Task: estimate the r2SCAN result for hexagonal Ni12P7U2 in P-6 (remark: the magnetic order is undecided).
Answer: magnetic moment 0.02 μB/atom

Q: What does r2SCAN+rVV10 give for monoclinic CsSiTe3 in Cc?
A: The magnetic moment is 0.00 μB/atom.

Q: What does PBE give for cubic ordered Hf0.5Zr0.5Fe2 in F-43m?
A: The magnetic moment is 1.04 μB/atom.

Q: What does r2SCAN give for tetragonal LiMnP in P4/nmm?
A: The magnetic moment is 0.00 μB/atom.

Task: estimate the r2SCAN result for Li3U4O12 in R3 (remark: the magnetic order is undecided).
Answer: magnetic moment 0.05 μB/atom

Task: estimate the r2SCAN+U result for tetragonal Br4MoRb2 in P4/mmm.
Answer: magnetic moment 0.00 μB/atom

Task: estimate the r2SCAN result for NaLi2Tl3F12 in P3.
Answer: magnetic moment 0.00 μB/atom

Task: estimate the r2SCAN result for trigonal AgCoCrS3 in P3m1.
Answer: magnetic moment 0.00 μB/atom

Q: What does PBE give for cubic Li2SnZn in F-43m?
A: The magnetic moment is 0.00 μB/atom.

Q: What does r2SCAN+rVV10 give for hexagonal CaCsI3 in P63/mmc?
A: The magnetic moment is 0.00 μB/atom.

Q: What does PBE give for rhombohedral Cu2S4Sn in R-3m?
A: The magnetic moment is 0.00 μB/atom.

Task: estimate the HSE06+D3 result for TlCu2O2 in Imma.
Answer: magnetic moment 0.20 μB/atom

Task: estimate the r2SCAN result for K2NiP2 in Pnma.
Answer: magnetic moment 0.00 μB/atom

Task: estimate the r2SCAN+rVV10 result for tetragonal AsNb in I41md.
Answer: magnetic moment 0.00 μB/atom

Task: estimate the r2SCAN result for hexagonal AlNaO6Pt2 in P63/mcm.
Answer: magnetic moment 0.00 μB/atom

Task: estimate the r2SCAN+rVV10 result for triclinic B14Se5 in P1.
Answer: magnetic moment 0.00 μB/atom